DFT results

At the r2SCAN level, intermetallic TiPt6Cu5 [No. 65] shows a net spin moment of 0.00 μB per atom. At the r²SCAN+rVV10 level, intermetallic Mo3Bi [No. 223] shows a net spin moment of 0.00 μB per atom. According to r2SCAN, gallium silicide (GaSi3) [No. 166] has a net spin moment of 0.00 μB per atom. At the r2SCAN level, intermetallic Hf3Pd4Bi4 [No. 215] shows a net spin moment of 0.00 μB per atom. According to r2SCAN, intermetallic WFe3Pd4 [No. 139] has a net spin moment of 0.99 μB per atom. According to r2SCAN, intermetallic LiTmTa5 [No. 129] (remark: 4f moments left out; the magnetic order is undecided) has a net spin moment of 0.00 μB per atom. At the r²SCAN+rVV10 level, sodium mercury arsenide (NaHgAs) [No. 11] shows a net spin moment of 0.00 μB per atom. According to HSE06, magnesium manganese oxide (Mg2Mn3O8) [No. 166] (remark: the magnetic order is undecided) has a net spin moment of 0.00 μB per atom. According to r2SCAN, ytterbium protactinium oxide (YbPaO3) [No. 62] (remark: the magnetic order is undecided) has a net spin moment of 0.20 μB per atom. According to r2SCAN, dimolybdenum nitride [No. 227] has a net spin moment of 0.00 μB per atom. According to PBEsol, titanium manganese antimonide (Ti6MnSb) [No. 200] has a net spin moment of 0.20 μB per atom. At the r2SCAN level, Ba2AgC [R-3m] (remark: the magnetic order is undecided) shows a net spin moment of 0.08 μB per atom. At the r²SCAN+rVV10 level, silver zinc indium selenide (AgZn2InSe4) [No. 82] shows a net spin moment of 0.00 μB per atom. At the r2SCAN level, Zn2MoO5 [C2/c] shows a net spin moment of 0.00 μB per atom. At the r²SCAN+rVV10 level, LaBi3O6 [P2/c] shows a net spin moment of 0.00 μB per atom. According to r2SCAN, Ir5Bi [P-3] has a net spin moment of 0.00 μB per atom.